| compound | symmetry | theory | reflectance dip wavelength [nm] | dip reflectance [%] |
|---|---|---|---|---|
| Sr2CuTe2F2 | P-4m2 | r2SCAN | 720 | 1 |
| Zr4C2Se | R-3m | r2SCAN | 440 | 33 |
| Ru3Zn | P-6m2 | r2SCAN | 460 | 65 |
| Ag5SiS4 | Pmmn | r2SCAN | 570 | 19 |
| HfCuGe | Pnma | r2SCAN | 680 | 47 |
| BaAcMnO4 | I4mm | r2SCAN+U | 600 | 8 |
| SrPt2Sn2 | C2/m | r2SCAN | 440 | 37 |
| NbMoGe | Pnma | r2SCAN | 420 | 49 |
| RuCuAl | Cmmm | r2SCAN | 740 | 53 |
| Y5SnS5 | C2/m | r2SCAN+rVV10 | 480 | 21 |
| TiCoB | P-62m | r2SCAN | 630 | 52 |
| TiTa5 | P2_1/m | r2SCAN | 540 | 36 |